First-principles data

ZrTiO4 (zirconium titanate) (Pc); DFT-LDA (remark: doubtful); electron effective mass m* 1.76 m₀
CdSO3 (cadmium sulfite) (P21/m), on the lattice of PbSO3; DFT (PBEsol); calculated smallest direct gap 2.180 eV
MgCd2ZnS4 (R3m); r2SCAN meta-GGA; ΔH_f -1.03 eV atom⁻¹
Mo6PbSe4S4 (P-1), -0.5% biaxial strain in the (001) plane; GFN1-xTB (tight binding); atomic volume 20.9 Å^3/atom
Si2N2O (Cmc21), +2% uniaxial strain along [100]; DFT (PBE); ΔE vs. the undeformed cell 4.064 meV per atom; uniaxial stress (+ tensile, − compressive) 5.551 GPa
Al5P2As3 (R3m); SevenNet-0 (machine-learned potential); atomic volume 22.4 Å^3/atom
CuAu-ordered Ga2AsP (P-4m2); DFT (PBE); atomic volume 22.3 Å^3/atom
MgZn3O4 (Pmm2), +0.8% uniaxial strain along [100]; DFT (PBEsol); electron effective mass m* 0.21 m₀
Pb2SnTiO6 (P4/mmm), at 12 GPa; DFT (PBEsol); unit-cell edge length a 3.929 Å; unit-cell parameter c 7.816 Å; crystallographic density D_x 9.314 g/cm3; mean nearest-neighbor separation 2.092 Å; minimum first-shell distance around Sn 1.965 Å; distance from Sn to its farthest first-shell neighbor 2.023 Å
Fe3GaO6 (R3), +0.5% biaxial strain in the (0001) plane; DFT (PBE); lattice strain perpendicular to the (0001) planes -0.434 %
Mn2CoPdGe2 (P-6m2); DFT (PBEsol); magnetization M 1.01 Bohr magnetons per atom
GaTaC2 (P63mc); DFT (PBEsol); electron effective mass m* 0.58 m₀